DFT results

[r2SCAN] IrO2 [P42/mnm, no. 136], Li incorporated on the Ir sublattice (LiIr), rich limits set by the pure elements or spontaneous vacancies, ignoring other compounds (remark: not checked against measurements): Li impurity formation energy in the Ir-rich limit, referenced to bulk Li = -1.13 eV, Li impurity formation energy in the O-rich limit, referenced to bulk Li = -3.99 eV
[ωB97M-V//ωB97X-D3(BJ)] loss of Cl⁻ from ZrCl3(NiPr2) on gas-phase electron attachment to leave neutral ZrCl2(NiPr2) (remark: not checked against measurements): thermochemical onset at 0 K = 1.52 eV
[DD-PBE0 on HSE06 geometries] BN [F-43m, no. 216], complex formed by Si incorporated on the B sublattice and a N monovacancy (SiB–VN), charge -1, spin 1/2, about C1 symmetry, nucleus: N with 3 B at 1.54 to 1.56 Å and 1 Si at 1.89 Å, 4.03 Å from the atom with the most spin: isotropic hyperfine parameter A_iso of ¹⁴N = 15.6 MHz, ¹⁴N dipolar HFCC A_dip (A∥ = A_iso + 2A_dip) = 2.24 MHz, e²Qq/h (¹⁴N) = -1.26 MHz, local spin population from Voronoi analysis = 0.039 electrons
[r2SCAN+rVV10] unsupported 5-cation-layer Hf0.5Zr0.5O2 (101) slab cleaved from the tetragonal P42/nmc phase, indexed on a 3.6 × 3.6 × 5.2 Å cell, Hf and Zr in alternate planes, with 3 H2O taken up on each face per 45 Å² cell (remark: not checked against measurements; it may have no barrier to the lower form; sensitive to the arrangement of H; only metastable): relaxation of the metal-layer spacing d_4,5 compared with the bulk crystal (first layer on the side with the higher vacuum energy level) = 2.6 %
[ωB97M-V/SMD//B3LYP-D4] first transition state in the aqueous cleavage of the Si-C bond of SiF3-CH2NH2 (a cluster model of a low-k film, as made or after a plasma) by HF, 3 further explicit waters, etchant at 1 mol/L, associative path; at this point: Si-O forms and H transfer: Wiberg bond order (WBO) of the silicon–carbon bond to the leaving group = 0.79, central Si atomic charge (IAO) = 2.03 e, IAO atomic charge on the departing C atom = -0.61 e, Wiberg bond index (WBI) for the incipient Si–O bond = 0.03
[r2SCAN + Landauer transport] Mn at the Σ7 (321)[-111] symmetric tilt grain boundary in bcc Mo, substituting for Mo, 1.08 solute atoms per nm² (remark: this method missed its lab check on pure metals' clean boundaries; the functionals differ widely on the added resistance; what a magnetic solute adds depends strongly on the functional; the functionals differ on the solute's moment; may not be converged): RA of the spin-up channel alone = 1.68 fΩ m², specific resistance, ↓ spin channel only = 1.66 fΩ m²
[r2SCAN] regular Si-Si bond near the SiO2/Si0.75Ge0.25(001) interface with Si0.75Ge0.25 strained to Si, 1.5 Å into the Si0.75Ge0.25 from interface 1, total charge 0, reaction: Si-Si + H2O → Si-OH + H-Si (remark: one path at one site in one model; a route with other bond changes is lower; HSE06 and r2SCAN have different tops; only H's modes are counted; not checked against measurements): forward-barrier shift from zero-point motion with hydrogen = -0.164 eV, ZPE correction to the forward barrier (D) = -0.116 eV, ZPE(transition state) − ZPE(final state) for hydrogen = -0.071 eV, ΔE_ZPE,rev (D) = -0.050 eV, change in reaction energy due to zero-point energy, for hydrogen = -0.093 eV, difference in zero-point energy between products and reactants, with deuterium = -0.066 eV
[RPBE//rev-vdW-DF2] Ni(CH3C(O)CHC(CH2)O)(acac) adsorbed on Al-terminated Ni2Al3(10-11), acac: acetylacetonate (remark: the same calculation in rev-vdW-DF2 missed its lab check): E_f (vs. Ni(s), CH4(g), H2O(g), H2(g)) = 9.91 eV
[r2SCAN] NbAl3 [I4/mmm, no. 139], vacancy-assisted Na migration, on Al's site, paired with a vacancy of Al: Bader charge on Na at the saddle point = 0.71 e, m_Na at the TS = 0 μ_B, relaxation volume at the saddle point = 7.2 Å3, minimum Na-Al distance at the transition state = 2.73 Å, minimum Na-Nb distance at the transition state = 2.89 Å
[PBEsol] α-cristobalite SiO2(101) with 4.9 single silanols per nm², band of the bend of OH bonded to Si (the higher in wavenumber of 2 such; one mode per cell) at the reacting site after the step O-H* + Hf(OMe)4 → O-Hf(OMe)3* + MeOH, 1.6 nm² cell (remark: not checked against measurements; the product may have lower forms): per-cell infrared absorption intensity for light polarized normal to the surface = 3.8 km/mol
[LDA] Janus monolayer NbOClI of NbOI2 type with Cl on top and I on the bottom, relaxed from a polar start (remark: not checked against measurements; it has no polar well): VB edge position relative to E_vac on the upper side = -6.208 eV, conduction band edge with respect to the vacuum level above the slab = -5.643 eV
[r2SCAN] 4H-SiC, complex formed by Be incorporated on the Si sublattice and Cl incorporated on the C sublattice (BeSi–ClC), on the hexagonal site of C and the quasi-cubic site of Si, net spin 1 μB at charge 0 and 0 μB at charge -1 (remark: depends on the cell's size; such values missed their lab check): PL band width W(0 K) for hole capture by the -1 state = 0.47 eV
[r2SCAN] AlN with dual cation substitution by Ca (8.33%) and Ti (8.33%) in the layered-hexagonal (h-BN-type) phase, layers held planar, clamped to the wurtzite phase's (0001) plane at -3% biaxial strain, one quasi-random Al40Ca4Ti4N48 cell (remark: not checked against measurements): unit-cell dimension a = 3.088 Å, c-axis lattice constant = 4.819 Å
[PBEsol on r2SCAN geometries] TaB2 [P6/mmm, no. 191], vacancy-assisted Ga migration, on Ta's site, paired with a vacancy of Ta (remark: the same calculation in r2SCAN missed its lab check): activation energy of diffusion at a fixed vacancy concentration = 4.58 eV
[optB88-vdW//rev-vdW-DF2] the reaction Al(EtCp)I* → Al(EtCp)* + I* on Al-terminated NiAl(100) (remark: the same calculation in rev-vdW-DF2 missed its lab check; an adsorbate's ring lies on the surface, and has nearly left its metal; close to its periodic image, so may depend on the cell's size): Ea from the adsorbed reactant = 0.18 eV
[r2SCAN-D4//ωB97X-D3(BJ)] gas-phase dissociative ionization e⁻ + Co(vtms)(CO)(NO) → Co(CO)(NO) + SiMe3(vinyl)⁺ + 2 e⁻, vtms: vinyltrimethylsilane (remark: not checked against measurements): thermochemical onset at 0 K = 10.74 eV
[r2SCAN] migration of Ru atoms along the symmetric Σ7 [-111] tilt grain boundary on the (321) plane in fcc Ir (remark: this method missed its lab check; not relaxed in its magnetic state): ΔE for moving the solute from its most stable bulk Ir site to the segregation site (negative = downhill) = -0.03 eV
[PBE0-D3(BJ)//ωB97X-D3(BJ)] gas-phase ligand exchange between Hf(N(CH3)2)4 and SiH(CH3)3 yielding HfH(N(CH3)2)3 and Si(CH3)3(N(CH3)2) (remark: not checked against measurements): ΔH‡(298 K) relative to separated reactants on the singlet surface = 40.9 kJ/mol
[r2SCAN ΔSCF on r2SCAN+rVV10 geometries] clean TiN(100) surface, surface Ti atom (bonded to 5 N, and to F of the adsorbate; 0.2 Å above the adsorbate-free surface's top heavy atom) beside the adsorbed product of the step WF6 → WF5* + F*, coverage 0.86 per nm² (remark: its lab check passed, but had no case like this; the program warned about the relaxation's electronic state; its calibration, in a metal, may not carry over; the product may have lower forms): Ti 2p3/2 BE (vs. EF, one-point calibration to experiment) = 455.20 eV
[PBEsol on HSE06 geometries] beta-Si3N4, vanadium incorporated on the Si sublattice, charge -1, spin 1, about Cs symmetry, nucleus: Si with 4 N at 1.68 to 1.75 Å, 2.95 Å from the atom with the most spin: local spin population from Voronoi analysis = 0.006 electrons
[PW6B95-D3(BJ)//ωB97X-D3(BJ)] prereaction complex for gas-phase formation of Rh(SiH3)2Cl3 from RhCl3 and Si2H6 by oxidative addition (OA), singlet (remark: not checked against measurements; a ground state's spin is unsure): ΔH_298 with respect to the isolated reactants = -82.9 kJ/mol
[r2SCAN on HSE06 geometries] GaN, complex formed by Zn incorporated on the Ga sublattice and a F interstitial (Zn_Ga–F_i), charge -1, spin 1/2, about Cs symmetry, nucleus: Ga with 4 N at 1.94 to 1.95 Å, 4.14 Å from the atom with the most spin, mean of 2 alike (remark: the isotropic part lacks core polarization; in a test radical the isotropic part was over 25% off the all-electron value): ⁶⁹Ga isotropic hyperfine coupling = -4.37 MHz, b(⁶⁹Ga) (axial hf term, A∥ = a + 2b) = 1.76 MHz
[transition-state theory on r2SCAN on r2SCAN+rVV10 geometries] vitreous CaMgSi2O6, one triplet O2 molecule (remark: not checked against measurements; a learned potential made the glass; the search can miss sites where the gas takes an electron or reacts; uncertain by an order of magnitude or more; a real film may be far more permeable; in some cells a lower path may be missing, or what the saddle joins is unconfirmed, or one of the path's saddles is unconfirmed, so the barrier may be too low, or the top is approximate, as no saddle converged): log10 of the permeation coefficient in mol/(m·s·Pa) (low-pressure limit, 25 °C, median of 5 cells) = -46.5, log10 of the permeation coefficient in mol/(m·s·Pa) (low-pressure limit, 200 °C, median of 5 cells) = -35.0, log10 of the permeation coefficient in mol/(m·s·Pa) (low-pressure limit, 400 °C, median of 5 cells) = -29.0, log10 of the permeation coefficient in mol/(m·s·Pa) (low-pressure limit, 900 °C, median of 5 cells) = -23.0
[HISS] O vacancy holding one H in amorphous In-La oxide (In:La = 5:1) (remark: a learned potential made the glass; not checked against measurements; leaves out levels buried in the valence band; some of its traps are shallow in r2SCAN, and may ionise in a larger cell): std. dev. over sites of the occupied defect KS level, charge -1 = 0.59 eV
[r2SCAN] a-InZnO (In:Zn = 5:1), In atom (with a share of the trapped electrons; neighbours O at 2.19, 2.24, 2.28 and 2.38 Å; nearest metal In at 2.81 Å; 2.91 Å from the defect) at interstitial H (charge -1; as a hydroxyl; nearest metals Zn at 2.4 Å, In at 2.6 Å, In at 2.9 Å, In at 3.0 Å and In at 3.0 Å) (remark: such values missed their lab check, which had only other elements; a learned potential made the glass; the structure isn't a minimum in HSE06; it may ionize in a larger cell; metals trap two of the electrons, and in HSE06 such forms are almost never as stable as charge +1; includes a lasting rearrangement of the glass): quadrupole coupling constant C_Q of ¹¹⁵In = -241 MHz, asymmetry parameter η of the electric field gradient tensor = 0.56
[RPBE] a regular Si-O bond near the interface of amorphous SiO2 on β-Ga2O3(-201), 1.7 Å into the amorphous SiO2 from interface 1, total charge 0, reaction: Si-O + a free H atom → Si• + H-O (remark: one path at one site in one model; the bonds that change differ from those named; an end point may not be fully relaxed; a higher saddle may be missing; more than one step, with one saddle converged; not checked against measurements): transition-state energy referenced to the bare neutral site and an isolated H atom = 1.06 eV
[r2SCAN] IrSi [Pnma], interstitial Ar, most stable site, Ar next to 4 Ir and 5 Si, host Si/Ir displaced off the lattice sites: minimum Ar-Ir distance = 2.48 Å, minimum Ar-Si distance = 2.73 Å, Ar offset from the closest perfect-lattice Ir position (a vacancy) = 1.04 Å, off-centre distance of Ar from the nearest Si vacancy site = 1.4 Å
[LAK on r2SCAN geometries] a-InZnO (In:Zn = 1:5), O atom (bonded to 2 In and 2 Zn; 3.82 Å from the defect) at an O vacancy with one H 4.0 Å away (charge -1; as H on metal; the missing O was bonded to 4 Zn; the metals nearest to the vacant site are In at 1.9 Å, Zn at 2.0 Å, Zn at 2.0 Å, Zn at 2.0 Å and In at 3.2 Å) (remark: such values missed their lab check; a learned potential made the glass; it may ionize in a larger cell; metals trap two of the electrons, and in HSE06 such forms are almost never as stable as charge +1; the sign means little, as η is near 1): ¹⁷O QCC (C_Q) = -2.68 MHz
[r2SCAN] RuTi [Pm-3m], Zn migration by the vacancy mechanism, on Ru's site, paired with a vacancy of Ru: QTAIM charge of Zn in the ground-state configuration = -0.58 e, magnetic moment of Zn in the lowest-energy state = 0 μ_B, relaxation volume Ω_rel of the lowest-energy state = -2.2 Å3, d_min(Zn-Ti) in the lowest-energy configuration = 2.66 Å, d_min(Zn-Ru) in the lowest-energy configuration = 3.02 Å
[r2SCAN molecular dynamics] Si2N2O, recoiling O atom, sinoite structure, axes c < b < a, bonded to 2 Si, 200-atom cell at 0 K, kicked along [-0.15 1 0.99], 64° from pointing at a bonded neighbour, on a line that passes 0.7 Å from the O atom 3.3 Å ahead, one trajectory after a recoil of 15.7 eV: PKA kinetic energy at t = 2.45 fs = 15.19 eV, PKA kinetic energy at t = 4.09 fs = 14.48 eV, PKA kinetic energy at t = 5.74 fs = 13.66 eV, PKA kinetic energy at t = 8.3 fs = 12.02 eV, PKA kinetic energy at t = 12.88 fs = 7.56 eV, PKA kinetic energy at t = 18.48 fs = 3.44 eV
[RPBE] interfacial Cu in coherently matched Rh(111)/Ru(0001), one solute atom per 0.75 nm², matched at 1:1 surface cells, rotated by 0°, Ru strained by -0.6% and -0.6% (remark: the same calculation in r2SCAN missed its lab check; an idealized interface, with no sites tried inside the Ru; the conductor would break within itself first): Rice-Wang ΔW_sep per solute, solute retained on the cleaved Ru surface (< 0 embrittling) = 0.03 eV
[harmonic transition-state theory on rev-vdW-DF2] the reaction Si2H6* → SiH3SiH2* + H* on Si-terminated tetragonal MoSi2(112) precovered with 5.6 I per nm², 1.24 nm² cell (remark: this method missed its lab check on clean surfaces' barriers; the surface itself rearranges; the layer rearranges into a higher form than its reference, and a lower one may exist; the barrier may be far too high, as the path may not begin at the reactant's lowest pose; the search may have missed a lower arrangement of the layer): lg(k_rev/s⁻¹) at 300 °C, site-normalised, unit coverages = 5.6